| compound | space group | system | method | remark | energy of formation [eV] |
|---|---|---|---|---|---|
| Pt3NiCu4 | Amm2 | neutral Pt vacancy (next to 5 Cu, 1 Ni and 6 Pt), 32-atom cell, from the pure elements | DFT (r2SCAN) | - | 1.34 |
| W3VS4Se4 | P3m1 | neutral Se vacancy (site 3 of 4), 36-atom cell, from the pure elements | HSE06+D3(BJ) | doubtful: it includes the strain energy of another functional's geometry | 3.54 |
| TaCu₃Zn₂ | P4/mmm | neutral zinc-on-copper antisite defect (13-fold site), 24-atom cell, from the pure elements | DFT (PBEsol) | doubtful | 0.00 |
| BaHfS3 | R-3c | neutral S vacancy, 30-atom cell, from the pure elements | r2SCAN+rVV10 | - | 4.04 |